Computed values

Within r2SCAN+rVV10, the (010) surface of BaIn2Te2S2 (space group Cccm) (ending in half a plane of Ba over S, from the bulk band edges) is found to have an ionisation energy of 4.1 eV.
Tb on In's site in stannite CuZn2InS4 (space group I-42m) (in the growth that favours it most) was studied in r2SCAN with HSE06 band edges, where its formation energy at the VBM for charge state 0 equals 1.06 eV.
Within r2SCAN+U, the (110) surface plane of AgCuCrF6 (space group C2/c) (outermost layer Cu (out of CuCrF), subsurface 2 F (out of 3 F), F (out of 3 F), CrF (out of CuCrF) and F) is found to have a μ_loc (topmost Cu atoms) of 0.60 μB and a μ_loc (topmost Cr atoms) of 2.38 μB.
La on Zr's site next to Sc on Zr's site in monoclinic ZrO2 (space group P21/c) was studied in HSE06 (remark: the host may rearrange around La_Zr–Sc_Zr(0)), where its net magnetic moment of the defect with charge 0 equals 0 μB.